Computed values

Compound	Symmetry	Case	Functional	Remark	Result
the gas-phase reaction Co(tBu-dad)2 → Co(tBu-dad) + tBu-dad	-	tBu-dad: 1,4-di-tert-butyl-1,4-diazabutadiene	r2SCAN-D4//PBE0-D3(BJ)	not checked against measurements; a ground state's spin is unsure	bond dissociation enthalpy, ΔH_298 351.1 kJ mol⁻¹
cubic diamond (C)	-	(Vac<sub>C</sub>–Ge<sub>C</sub>) defect complex, net spin moment: 1 μB for charge +1, 2 μB for charge 0	HISS	such barriers missed their lab check, and real ones can be far lower	ΔE<sub>b</sub> for h⁺ capture (Marcus), initial charge state 0 0.31 eV
MoSi<sub>2</sub>	-	(3 2 -1)-oriented surface, C11b structure, unreconstructed, vicinal to (110), lowest-energy edge termination in PBEsol at midway chemical potentials, whose least coordinated atom is Si with 5 neighbours, stoichiometric	RPBE on rescaled PBEsol geometries	not checked against measurements	E<sub>surf</sub> 2.10 J m-2
Ni	Fm-3m	interstitial F, ferromagnetic, under 1 bar each of HF and H2, if no compound forms	PBEsol on rescaled RPBE geometries	not checked against measurements	log10 of the fluorine solubility (atoms per host atom) at 100 °C -67.0; log10 of the fluorine solubility (atoms per host atom) at 400 °C -39.2; log10 of the fluorine solubility (atoms per host atom) at 800 °C -26.2
polar o-ZrO<sub>2</sub> with 6.25% of the cations replaced by Sc and 1.56% of the O sites left vacant as compensation	-	film orientation (001), biaxial strain +2%, alloy model: one Zr<sub>30</sub>Sc<sub>2</sub>O<sub>63</sub> SQS, domain state: single, tensor axes: 1 = long axis, 3 = P direction from the fluorite reference	r2SCAN meta-GGA	not checked against measurements	C<sub>11</sub> 213 GPa; C<sub>22</sub> 345 GPa; C<sub>33</sub> 346 GPa; C<sub>23</sub> 105 GPa; C<sub>13</sub> 60 GPa; C<sub>12</sub> 59 GPa
H interstitial near the amorphous HfO<sub>2</sub>/amorphous InGaZn<sub>4</sub>O<sub>7</sub> interface	-	host a-HfO<sub>2</sub>, depth from interface 1: 1.1 Å, bonded neighbors: 1 O at q = +1, 1 Hf and 1 Zn at q = -1	HISS	one site in one model; shallow levels aren't counted	stable charge state across the a-InGaZn<sub>4</sub>O<sub>7</sub> band gap 1 e
methylated amorphous SiO2 (a model of SiOCH), with 2.8 Si-CH3 and 1.4 OH per nm²	-	bis(ethylcyclopentadienyl)ruthenium adsorbed on a full inhibitor layer of benzoic acid (bound by PhCOOH + OH* → C7H5O2* + H2O; 0.7 per nm²), 1.45 nm² cell	ωB97M-V//r2SCAN+rVV10	not checked against measurements; one patch of a glass that a learned potential made; the slab may have a lower form	adsorption energy for molecular (undissociated) adsorption, negative if favorable -0.91 eV
non-crystalline In–Ga–Zn oxide with [In]:[Ga]:[Zn] = 2:1:1	-	O atom (bonded to 2 In and 1 Ga; 2.81 Å from the defect) at interstitial H (charge +1; as a hydroxyl; nearest metals Ga at 2.4 Å, In at 2.7 Å, In at 2.8 Å, Ga at 2.9 Å and Zn at 3.0 Å)	LAK on r2SCAN geometries	such values missed their lab check; a learned potential made the glass	¹⁷O quadrupole coupling constant (C_Q) 4.60 MHz
fluorinated α-Al2O3(0001), with 15.3 bridging F per nm²	-	surface Al atom (bonded to 2 F and 3 O, and to Si of the adsorbate; 0.7 Å below the adsorbate-free surface's top heavy atom) beside reacted SiH2 (turned into FH2Si (with F from the slab, on Al)), coverage 0.73 per nm²	PBEsol ΔSCF on r2SCAN+rVV10 geometries	its lab check passed, but had no case like this; other products may be lower	Al 2p3/2 chemical shift referenced to the substrate's own Al 2p3/2 line -0.36 eV
t-HfO<sub>2</sub> (space group P42/nmc) co-doped with 12.5% Y and 6.25% Ge on cation sites plus 3.12% compensating V_O per O site	-	zero stress, one Hf<sub>26</sub>Y<sub>4</sub>Ge<sub>2</sub>O<sub>62</sub> special quasirandom structure (SQS)	HSE06 on r2SCAN+rVV10 geometries	not checked against measurements; the tetragonal cell is distorted, and is tetragonal only on average	theoretical bandgap (counting any defect levels) 6.06 eV
oxygen vacancy complexed with 2 F in the vicinity of the interface of amorphous Al<sub>2</sub>O<sub>3</sub> with bixbyite-type In<sub>2</sub>O<sub>3</sub>(001)	-	distance from interface 1 into the amorphous Al<sub>2</sub>O<sub>3</sub>: 5.2 Å	HSE06 hybrid DFT	one site in one model	net spin polarization N↑ − N↓ in charge state 0 0.00 μB
gas-phase fragmentation of SiH(SiH<sub>3</sub>)<sub>2</sub>⁺ to H⁺ and neutral Si(SiH<sub>3</sub>)<sub>2</sub>	-	-	ωB97M-V//ωB97X-D3(BJ)	not checked against measurements	dissociation energy at 0 K 9.15 eV
gas-phase dissociative electron attachment e⁻ + Ta(O)H(OiPr)2 → Ta(O)H(OiPr) + OiPr⁻	-	-	PBE0-D3(BJ)//ωB97X-D3(BJ)	not checked against measurements	thermochemical threshold at 0 K 3.65 eV
Si–O bond cleavage in the silicon oxynitride cluster model Si(NH<sub>2</sub>)<sub>3</sub>-OSiH<sub>3</sub> by H<sub>3</sub>PO<sub>4</sub> in aqueous solution	-	3 additional explicit H₂O, etchant at 1 mol L⁻¹, associative reaction path	LC-ωPBE-D3(BJ)/SMD//B3LYP-D4	this method missed its lab check; probably overstates the barrier, as another protonated group would leave first	Gibbs free energy of activation ΔG‡ at 25 °C for the greatest climb from the reactants or any previously reached minimum (whether or not on the path) 124.2 kJ mol⁻¹; log₁₀(k<sub>TST</sub>/s⁻¹) per bond (25 °C, [etchant] = 1 M) -9.0
gas-phase dissociation MgEt(NH2)⁺ → MgEt⁺ + NH2	-	-	ωB97M-V//ωB97X-D3(BJ)	not checked against measurements	dissociation energy at 0 K 1.90 eV
the gas-phase dissociative ionization e⁻ + MnMe(CO) → Mn(CO) + CH3⁺ + 2 e⁻	-	-	PBE0-D3(BJ)//ωB97X-D3(BJ)	not checked against measurements; a structure keeps a stray imaginary mode; a ligand is only loosely held, with no true bond	thermochemical threshold at 0 K 12.44 eV
4H-SiC(0001) surface with one OH bonded to each topmost Si atom	-	Hf atom (bonded to 4 F, and to 3 O of the surface) of intact adsorbed HfF4, adsorbed at a surface density of 1.02 × 10¹⁴ per cm²	HSE06 ΔSCF on r2SCAN+rVV10 geometries	its lab check passed, but had no case like this; an idealized termination; its calibration, in a metal, may not carry over; less sure for a transition metal in a compound	BE(Hf 4f7/2) relative to E<sub>vac</sub> of the surface prior to adsorption (single-line experimental calibration) 22.04 eV
bond cleavage in MoO<sub>2</sub>(NH<sub>3</sub>)Cl<sub>2</sub>* yielding MoO<sub>2</sub>(NH<sub>2</sub>)Cl<sub>2</sub>* and H* on the Mo/N-terminated (001) facet of β-phase Mo<sub>2</sub>N	-	-	r2SCAN+rVV10//rev-vdW-DF2	the same calculation in rev-vdW-DF2 missed its lab check; only an estimate, as no saddle converged	activation energy from the adsorbed reactant 2.19 eV
gaseous MeNO2	-	name: nitromethane	ωB97M-V without VV10//ωB97X-D3(BJ)	-	magnitude of the dipole moment 3.62 D; static electronic polarizability (α<sub>xx</sub> + α<sub>yy</sub> + α<sub>zz</sub>)/3 4.78 Å^3
rutile cell of 8 TiO<sub>2</sub> formula units in which 1 Al and 1 Ta occupy Ti sites	-	(101) film strained to lattice-match IrO<sub>2</sub>, minimum-energy configuration among those sampled, P1 space group	DFT-LDA	not checked against measurements; for one orientation of the dopants	total-energy difference (strained minus stress-free cell) 8.8 meV per formula unit; ½(σ<sub>11</sub> + σ<sub>22</sub>) in the film plane (positive when tensile) -3.1 GPa; ε<sub>in</sub>-plane imposed through the basal lattice constant (tensile strain positive) -2.44 %; c-parameter misfit strain imposed on the film plane (+ tensile, − compressive) 7.20 %
adsorbate-free Rh (111) facet	-	surface Rh atom (bonded to 9 Rh, and to S of the adsorbate; 0.1 Å above the adsorbate-free surface's top heavy atom) beside intact adsorbed SOCl2, adsorbed at a surface density of 1.01 × 10¹⁴ per cm²	r2SCAN+rVV10	at best metastable, as a reacted form is lower	shortest Rh–Rh bond 2.68 Å; length of the longest rhodium–rhodium bond 2.76 Å; interatomic distance of the Rh-S bond (substrate to adsorbate) 2.11 Å
rutile SnO2	P42/mnm	vanadium (V, which isn't a vacancy) on Sn's site, charge +1	r2SCAN meta-GGA	such values missed their lab check	initial-state O 1s core-level binding-energy shift relative to the perfect crystal, averaged over 2 atoms 1.9 Å from the defect center (3rd highest value among 3 site types at that distance) 0.56 eV; mean initial-state O 1s binding energy shift from the pristine crystal for 2 atoms at 1.9 Å from the defect centre, 2nd highest in value of 3 inequivalent sets there 0.80 eV; average O 1s BE shift vs. the defect-free crystal in the initial-state approximation (2 atoms 1.9 Å from the defect centre, highest-valued of 3 groups at this distance) 0.86 eV; initial-state O 1s core-level binding-energy shift relative to the perfect crystal, averaged over 3 atoms 3.6 Å from the defect center 0.29 eV; initial-state shift in O 1s core-electron binding energy (ΔCEBE) from its perfect-crystal value, for a single atom 3.7 Å from the defect center 0.29 eV
the (31-41) twin boundary in hcp Ru	-	-	r2SCAN meta-GGA	this method missed its lab check	specific grain boundary energy 2.029 J m-2; excess volume per area, ΔV/A 0.30 Å
wurtzite AlN with Sc on 8.33% of the cation sites	-	(0001) film at +1% biaxial strain, one quasi-random Al44Sc4N48 cell, uniform polarization reversal through the layered hexagonal structure	r2SCAN+rVV10	-	cell volume per cation at the saddle point 19.04 Å^3; c/a ratio at the transition state 1.376; theoretical bandgap (at the transition state) 3.00 eV
Ce(SO<sub>4</sub>)(H<sub>2</sub>O)<sub>7</sub>⁺ (aq)	-	dodecahedral, doublet, ligand bound by 1 sulfuryl O; ligand, in any protonation state: sulfate	B3LYP-D4/C-PCM with no outer waters	-	O–H distance for the bond involving the most positive hydrogen atom 0.970 Å; zero point energy E<sub>ZP</sub> 482.9 kJ mol⁻¹; number of atoms coordinated to Ce 8
RuAl	Pm-3m, no. 221	unsupported 2.95-nm-thick nanosheet with (110) faces, made, 14 layers of atoms, upper face decorated with ordered nitrogen adatoms (7.9 nm⁻²), J ∥ [1-10], T = 300 K	r2SCAN meta-GGA	not checked against measurements; magnetic here, unlike the bulk, perhaps spuriously; functionals differ widely on its moments	ballistic conductance per unit width G/W 29.5 G₀/nm; Sharvin conductance per unit area 0.773 ×10¹⁵ S/m²; bulk-normalized ballistic conductance per area 0.568; electrical conductivity normalized to the bulk value for the same constant relaxation time 0.416; majority-spin ballistic conductance fraction G<sub>maj</sub>/(G<sub>maj</sub> + G<sub>min</sub>) 50 %; G<sub>bal</sub>/G<sub>bal</sub>,clean along the same crystal direction 0.838
gaseous CoH(CO)4⁺	-	doublet, cation of: tetracarbonylhydridocobalt	ωB97X-D3(BJ)	-	r(Co-H) 1.468 Å; shortest central atom–ligand distance d(Co–C) 1.879 Å; longest center-to-ligand Co–C distance 1.982 Å; smallest angle between two Co–C bonds at the same Co atom 97 deg; θ<sub>max</sub>(C–Co–C) 152 deg; smallest C–Co–H valence angle 79 deg
polar o-Hf<sub>0.5</sub>Zr<sub>0.5</sub>O<sub>2</sub> with 12.5% of the cations replaced by Y and 3.12% of the O sites left vacant as compensation	-	zero stress, single Hf<sub>14</sub>Zr<sub>14</sub>Y<sub>4</sub>O<sub>62</sub> SQS, homogeneous polarization switching via Pbcm, O ions crossing the cation planes	r2SCAN+rVV10	not checked against measurements	ferroelectric switching barrier 167.5 meV per formula unit; relative energy of the reversed state (initial state = 0, dopants not redistributed) 21.8 meV per formula unit; spontaneous polarisation along c, taken as half the switched charge 70.7 μC cm⁻²
baddeleyite-type HfO<sub>2</sub>	-	Mn<sub>Hf</sub> defect, charge -1, spin 2, about C1 symmetry, nucleus: O with 1 Mn at 1.88 Å and 2 Hf at 2.05 to 2.12 Å, 1.88 Å from the atom with the most spin	r2SCAN on HSE06 geometries	in a test radical the isotropic part was over 25% off the all-electron value	isotropic hyperfine parameter a for ¹⁷O -0.16 MHz; anisotropic part b of the ¹⁷O hyperfine interaction (A∥ = a<sub>iso</sub> + 2b) 2.26 MHz
isolated neutral Mg–In diatomic system	-	μ < 0 if In is δ−, lowest-energy electronic solution found	scalar-relativistic r2SCAN	-	μ at 0.5 Å separation 1.10 D; μ at 0.6 Å separation 2.04 D; μ at 0.7 Å separation 1.81 D; μ at 0.8 Å separation -1.53 D; μ at 0.9 Å separation -1.10 D; μ at 1 Å separation -0.74 D
dangling bond of N3≡Ga• type near the SiO<sub>2</sub> interface with both polar faces of GaN	-	0.7 Å into the GaN from interface 1, the Ga face, (0001), of GaN against SiO2, total charge 0, reaction: Ga-H + H2O → Ga-OH + H2	HSE06 hybrid DFT	one path at one site in one model; an end point may not be fully relaxed; the path dips below its end; not checked against measurements	product-state energy referenced to the isolated neutral passivated defect and gaseous H<sub>2</sub>O 0.69 eV
a 3-layer stack of BN in Ab Bc Ca stacking	-	sites lettered from the bottom, anions in capitals	r2SCAN+rVV10	-	a (constrained to the monolayer lattice constant a<sub>ML</sub>) 2.498 Å; potential step ΔV (upper minus lower vacuum) 237.7 mV; 2D sheet polarization normal to the plane (positive toward the top) 2.105 pC/m